Simulation summary

Ag3O4 (silver oxide) (P2_1/c) was studied in PBEsol, where its electronic density of states near the Fermi level (within about 0.4 eV) equals 0.433 states/eV per atom.
Within r2SCAN, the Fe-Cu-Ga compound Fe2CuGa3 (P4/mmm) is found to have an electronic density of states near the Fermi level (within about 0.4 eV) of 0.625 states/eV per atom, a spin polarization near E_F of -55.92 % and a maximum local spin moment of 2.114 μ_B.
Within PBEsol, the V-Sn compound V7Sn (I4/mmm) is found to have a bulk modulus of 184 GPa.
The (1 0 0) facet of YRh2As2 (yttrium rhodium arsenide) (P4/nmm) (8.3 Å film) was studied in HSE06, where its theoretical energy gap equals 0.00 eV.
YHOS (P2_1/m) was studied in r2SCAN, where its lattice parameter along the a axis equals 5.456 Å, its unit cell dimension b equals 3.917 Å, its c-axis length equals 6.326 Å, its ρ equals 3.700 g cm⁻³, its average nearest-neighbor distance ⟨d_NN⟩ equals 1.751 Å and its conventional unit-cell parameter β equals 113.7 °.
The (11-20) facet of CsPbTlBr6 (cesium lead thallium bromide) (P312) (11.3 Å film) was studied in HSEsol+SOC, where its theoretical energy gap equals 2.37 eV.
Within MEAM (force field), the Mn-Fe-Co-Ni compound MnFe2CoNi2 (P4mm) is found to have a VRH shear modulus G of 63.71 GPa, an E_Hill of 171.1 GPa, an elastic constant C11 of 308.7 GPa, an elastic constant C12 of 86.92 GPa, an elastic constant C13 of 143.5 GPa and an elastic constant C33 of 262.0 GPa.
Within WC, the (1 0 0) facet of Au-Cu compound Au4Cu3 (I4/mmm) (5.8 Å film) is found to have a vacuum work function of 4.83 eV.